DFT results

[LC-ωPBE-D3(BJ)/SMD//B3LYP-D4] H3O⁺-mediated Ta–O bond hydrolysis in TaO(OH)2–OTaO(OH)2 (Ta2O5 cluster model) in aqueous solution, hydrolysis reaction, 3 additional explicit waters, etchant concentration 1 mol/L (remark: this method missed its lab check; the metal has fewer neighbors than in many solids, so may react far more easily than its film; the metal may hold too few waters; ωB97M-V's barriers on metals are below measured ones; forms with a further bridge, which can be much lower, were left out): Gibbs energy barrier at 25 °C (largest rise from the reactants or any minimum reached first) = 78.2 kJ/mol, log10 of the Eyring rate per bond in s⁻¹ (25 °C, 1 mol/L of etchant) = -0.9
[r2SCAN-D4/SMD//B3LYP-D4] neutral Ge–O bond hydrolysis in GeCl2(OH)–OGeH3 (GeO2 cluster model) in water, pure water, 3 explicit water molecules added, via the associative pathway (remark: this method missed its lab check): Gibbs energy barrier at 25 °C (largest rise from the reactants or any minimum reached first) = 27.7 kJ/mol, log10 of the Eyring rate per bond in s⁻¹ (25 °C, in pure water) = 7.9